DFT results

At the AM05 level, CsCl-type TlBr (space group Pm-3m) shows an isotropic shear modulus of 8.98 GPa, an isotropic Young's modulus of 23.6 GPa, an isotropic Poisson's ratio of 0.317, an elastic constant C11 of 38.2 GPa, an elastic constant C12 of 13.3 GPa and an elastic constant C13 of 13.3 GPa. Measurements on it find a shear modulus of 8.7 GPa, a Young's modulus of 23 GPa, a Poisson's ratio of 0.33, a C11 of 37.6 GPa (cubic, single crystal, 298 K) and a C12 of 14.58 GPa (cubic, single crystal, 298 K).